PBEsol ΔSCF on r²SCAN+rVV10 geometries predicts that a C atom (in C4H13N2Sn; bonded to 3 H and N; one of 4 alike) of the adsorbed product of the step O-Sn(NMe2)3* → O-SnH(NMe2)2* + MeN=CH2 (earlier: Sn(NMe2)4 binds at O-H and loses NMe2 as HNMe2) on (101) surface of α-cristobalite SiO2 with a single-silanol density of 4.9 nm⁻² (surface concentration Γ = 0.61 nm⁻²) (remark: not checked against measurements; the product may have lower forms) has a core-level C 1s binding-energy shift (relative to C bonded to 3 H and N in gaseous Sn(NMe2)4) of 0.62 eV. r²SCAN ΔSCF on r²SCAN+rVV10 geometries gives a C atom (in C7H9; bonded to 3 H and C) of the adsorbed product of the step Ru(EtCp)2 → Ru(EtCp)* + EtCp* on (2×2)-O/Ru(0001) (0.25 ML, hcp hollow) (surface concentration Γ = 0.99 nm⁻²) (remark: not checked against measurements; the product may have lower forms; the hole is probably overscreened in this small cell) a core-level C 1s binding-energy shift (relative to C bonded to 3 H and C in gaseous Ru(EtCp)2, after adding the adsorbate-free surface's work function) of 0.22 eV and a final-state (screening) part of the C 1s shift (relative to C bonded to 3 H and C in gaseous Ru(EtCp)2, after adding the adsorbate-free surface's work function) of -1.61 eV. RPBE ΔSCF on r²SCAN+rVV10 geometries predicts that a C atom (bonded to 3 H and C) of intact adsorbed BuSH on bare Ir(111) (coverage 0.98 per nm²) (remark: not checked against measurements) has a core-level C 1s binding-energy shift (relative to C bonded to 3 H and C in gaseous BuSH, after adding the adsorbate-free surface's work function) of -0.97 eV. HSE06 ΔSCF on r²SCAN+rVV10 geometries gives a C atom (bonded to H, 2 C and Mg; one of 2 alike) of intact adsorbed MgCp2 on amorphous Al2O3 with 7.2 OH per nm² (coverage 0.90 per nm²) (remark: not checked against measurements; one small patch, and a learned potential made the glass; the surface is metastable, as it has a lower form; partly dissociated, with a bond stretched by over 18%; a bond of the surface opens) a core-level C 1s binding-energy shift (relative to C bonded to H, 2 C and Mg in gaseous MgCp2) of -2.04 eV. HSE06 ΔSCF on r²SCAN+rVV10 geometries predicts that a C atom (in C2H3O2; bonded to 2 O and C) of reacted acetic acid (split into C2H3O2 (on Hf) and H (on O)) on hydroxylated (-111) surface of monoclinic HfO2 with 2.3 terminal and 2.3 bridging OH groups per nm² (surface concentration Γ = 0.76 nm⁻²) (remark: not checked against measurements; other products may be lower; less sure, as electrons probably drifted into a level that the hole pulls down) has a core-level C 1s binding-energy shift (relative to C bonded to 2 O and C in gaseous AcOH) of -1.21 eV.